DFT results

1. the aqueous cleavage of the Si-O bond of Si(OH)2F-OSi(OH)3 (a cluster model of SiO2) by HF, 4 further explicit waters, etchant at 1 mol/L, associative path: PBE0-D3(BJ)/SMD//B3LYP-D4 (remark: this method missed its lab check) effective activation Gibbs energy at 25 °C (maximum rise above the lowest preceding minimum, reactants included) 42.5 kJ/mol, lg(k/s⁻¹) per bond from Eyring theory at 25 °C and c(etchant) = 1 mol/L 5.4
2. oxidation of the silicon–hydrogen bond of SiH(OH)₂-H with H₂O₂ in aqueous medium, 3 further explicit waters, etchant at 1 mol/L, a second alternative to the lowest path found, multistep oxidation: PBE0-D3(BJ)/SMD//B3LYP-D4 (remark: this method missed its lab check) effective activation Gibbs energy at 25 °C (maximum rise above the lowest preceding minimum, reactants included) 104.1 kJ/mol
3. oxidation of SiH₃–SnH₃ (SiGeSn model cluster) at the Si–Sn bond by CH3COOOH(aq), 3 further explicit waters, etchant at 1 mol/L, multistep oxidation: LC-ωPBE-D3(BJ)/SMD//B3LYP-D4 (remark: this method missed its lab check) effective activation Gibbs energy at 25 °C (maximum rise above the lowest preceding minimum, reactants included) 115.2 kJ/mol, lg(k/s⁻¹) per bond from Eyring theory at 25 °C and c(etchant) = 1 mol/L -7.4
4. Al–O bond-breaking step in the wet etching of Al₂O₃ (modeled by the Al(OH)₂(H₂O)-OAl(OH)₂(H₂O) cluster) by aqueous HO₂⁻ with retention of the etchant's O–O bond, 3 further explicit waters, etchant at 1 mol/L, a path on which the metal first binds the new group: PBE0-D3(BJ)/SMD//B3LYP-D4 (remark: this method missed its lab check; the metal has fewer neighbors than in many solids, so may react far more easily than its film; the metal may hold too few waters; ωB97M-V's barriers on metals are below measured ones; forms with a further bridge, which can be much lower, were left out) effective activation Gibbs energy at 25 °C (maximum rise above the lowest preceding minimum, reactants included) 43.3 kJ/mol, lg(k/s⁻¹) per bond from Eyring theory at 25 °C and c(etchant) = 1 mol/L 5.2
5. the aqueous cleavage of the Si-Si bond of SiH(SiH3)(OH)-SiH3 (a cluster model of silicon) by HF with H3O⁺, 3 further explicit waters, etchant at 1 mol/L, its parts already together, associative path: LC-ωPBE-D3(BJ)/SMD//B3LYP-D4 (remark: this method missed its lab check) effective activation Gibbs energy at 25 °C (maximum rise above the lowest preceding minimum, reactants included) 122.5 kJ/mol, log10 of the pseudo-first-order Eyring rate constant per bond in s⁻¹ at 25 °C and 1 mol/L preassociated etchant -8.7
6. silicon nitride wet-etch step in which aqueous F⁻ with NH₄⁺ breaks the Si-N bond of the model cluster Si(NH₂)F₂-NHSiH₃, 3 further explicit waters, etchant at 1 mol/L, its parts already together, an alternative to the lowest path found, associative path: r2SCAN-D4/SMD//B3LYP-D4 (remark: this method missed its lab check; the vibrations don't confirm a saddle; ωB97M-V's Si-N barriers are far below those from measured etch rates) effective activation Gibbs energy at 25 °C (maximum rise above the lowest preceding minimum, reactants included) 26.3 kJ/mol
7. the aqueous cleavage of the Si-O bond of SiF3-OH by H2PO4⁻, 3 further explicit waters, etchant at 1 mol/L, associative path: r2SCAN-D4/SMD//B3LYP-D4 (remark: this method missed its lab check) effective activation Gibbs energy at 25 °C (maximum rise above the lowest preceding minimum, reactants included) 42.2 kJ/mol, lg(k/s⁻¹) per bond from Eyring theory at 25 °C and c(etchant) = 1 mol/L 5.4
8. Si(CH₃)(OH)₂–NHSiH₃ + H2O (aqueous Si–N cleavage assisted by NH₃, SiCN cluster model), 3 further explicit waters, etchant at 1 mol/L, an alternative to the lowest path found, associative path: ωB97M-V/C-PCM//B3LYP-D4 (remark: this method missed its lab check; ωB97M-V's Si-N barriers are far below those from measured etch rates) effective activation Gibbs energy at 25 °C (maximum rise above the lowest preceding minimum, reactants included) 95.2 kJ/mol
9. the aqueous cleavage of the Ga-O bond of GaF2(H2O)-OGa(OH)2(H2O) (a cluster model of Ga2O3) by H3PO4, 3 further explicit waters, etchant at 1 mol/L, an alternative to the lowest path found, a path on which the metal first binds the new group: ωB97M-V/C-PCM//B3LYP-D4 (remark: this method missed its lab check; the metal has fewer neighbors than in many solids, so may react far more easily than its film; the metal may hold too few waters; ωB97M-V's barriers on metals are below measured ones; forms with a further bridge, which can be much lower, were left out) effective activation Gibbs energy at 25 °C (maximum rise above the lowest preceding minimum, reactants included) 51.6 kJ/mol
10. aqueous-phase Sn–N bond scission by F⁻ in the model cluster SnF₃-NHSn(OH)₃ for the oxidised surface of tin nitride, 3 further explicit waters, etchant at 1 mol/L, a path on which the metal first binds the new group: LC-ωPBE-D3(BJ)/SMD//B3LYP-D4 (remark: this method missed its lab check; a lower path may exist; the metal has fewer neighbors than in many solids, so may react far more easily than its film; the metal may hold too few waters; ωB97M-V's barriers on metals are below measured ones; forms with a further bridge, which can be much lower, were left out) effective activation Gibbs energy at 25 °C (maximum rise above the lowest preceding minimum, reactants included) 114.3 kJ/mol, lg(k/s⁻¹) per bond from Eyring theory at 25 °C and c(etchant) = 1 mol/L -7.2
11. aqueous In–Sb oxidation reaction between H₂O₂ and the In(OH)₂(H₂O)–SbH₂ molecular cluster model of InSb, 3 further explicit waters, etchant at 1 mol/L, multistep oxidation: ωB97M-V/SMD//B3LYP-D4 (remark: this method missed its lab check; probably too high, as this functional overestimates saddles with a long O-O bond; the metal has fewer neighbors than in many solids, so may react far more easily than its film; the metal may hold too few waters; ωB97M-V's barriers on metals are below measured ones) effective activation Gibbs energy at 25 °C (maximum rise above the lowest preceding minimum, reactants included) 106.3 kJ/mol, lg(k/s⁻¹) per bond from Eyring theory at 25 °C and c(etchant) = 1 mol/L -5.8
12. the aqueous cleavage of the Si-Si bond of SiH(OH)-SiH2 in the ring SiH(OH)(SiH2)5 (a cluster model of amorphous silicon) by HF2⁻, 3 further explicit waters, etchant at 1 mol/L, associative path: PBE0-D3(BJ)/SMD//B3LYP-D4 (remark: this method missed its lab check) effective activation Gibbs energy at 25 °C (maximum rise above the lowest preceding minimum, reactants included) 58.1 kJ/mol, lg(k/s⁻¹) per bond from Eyring theory at 25 °C and c(etchant) = 1 mol/L 2.6
13. the aqueous cleavage of the In-O bond of InF2(H2O)-OIn(OH)2(H2O) (a cluster model of In2O3) by HF2⁻, 3 further explicit waters, etchant at 1 mol/L, a path on which the metal first binds the new group: ωB97M-V/C-PCM//B3LYP-D4 (remark: this method missed its lab check; the metal has fewer neighbors than in many solids, so may react far more easily than its film; the metal may hold too few waters; ωB97M-V's barriers on metals are below measured ones; forms with a further bridge, which can be much lower, were left out) effective activation Gibbs energy at 25 °C (maximum rise above the lowest preceding minimum, reactants included) 51.4 kJ/mol, lg(k/s⁻¹) per bond from Eyring theory at 25 °C and c(etchant) = 1 mol/L 3.8
14. attack of OH⁻ on SiF₃-OSn(OH)₃ (a cluster representing tin silicate) that breaks the Si–O bond in water, 3 further explicit waters, etchant at 1 mol/L, an alternative to the lowest path found, associative path: PBE0-D3(BJ)/SMD//B3LYP-D4 (remark: this method missed its lab check; the metal has fewer neighbors than in many solids, so may react far more easily than its film; the metal may hold too few waters; forms with a further bridge, which can be much lower, were left out) effective activation Gibbs energy at 25 °C (maximum rise above the lowest preceding minimum, reactants included) 30.0 kJ/mol
15. rupture of the silicon–carbon bond of the low-k organosilicate model compound Si(OH)F₂-CH₃ by H₃PO₄ in an aqueous medium, 3 further explicit waters, etchant at 1 mol/L, associative path: ωB97M-V/SMD//B3LYP-D4 (remark: this method missed its lab check) effective activation Gibbs energy at 25 °C (maximum rise above the lowest preceding minimum, reactants included) 166.0 kJ/mol, lg(k/s⁻¹) per bond from Eyring theory at 25 °C and c(etchant) = 1 mol/L -16.3, log10 k_Eyring (second order, per bond, k in L mol⁻¹ s⁻¹, dilute limit, 25 °C) -16.3
16. the aqueous cleavage of the Ge-O bond of Ge(GeH3)2(OH)-OGeH3 (a cluster model of germanium's native oxide) by HF, 3 further explicit waters, etchant at 1 mol/L, associative path: ωB97M-V/C-PCM//B3LYP-D4 (remark: this method missed its lab check) effective activation Gibbs energy at 25 °C (maximum rise above the lowest preceding minimum, reactants included) 53.4 kJ/mol, lg(k/s⁻¹) per bond from Eyring theory at 25 °C and c(etchant) = 1 mol/L 3.4